DFT results

We ran r2SCAN+rVV10 on Cu3VS3 (space group No. 8) and found that its maximum local moment m_max is 1.27 μ_B, its saturation magnetic polarisation Js is 0.01 T, its abs(P(EF)) is 10 % and its energy of the lowest non-ferromagnetic order relative to the ferromagnetic state is -72 meV per magnetic atom.

We ran r2SCAN+rVV10 on LaVS4 (space group No. 11) and found that its maximum local moment m_max is 1.67 μ_B, its saturation magnetic polarisation Js is 0.00 T and its energy of the lowest non-ferromagnetic order relative to the ferromagnetic state is -22 meV per magnetic atom.

We ran DFT-r2SCAN on K2ReCl2F4 (space group P-1) and found that its maximum local moment m_max is 1.41 μ_B, its saturation magnetic polarisation Js is 0.00 T and its energy of the lowest non-ferromagnetic order relative to the ferromagnetic state is -1 meV per magnetic atom.

We ran DFT-r2SCAN on CuFeSe2 (space group P-42m) and found that its maximum local moment m_max is 3.32 μ_B, its saturation magnetic polarisation Js is 0.00 T and its energy of the lowest non-ferromagnetic order relative to the ferromagnetic state is -396.5 meV per magnetic atom.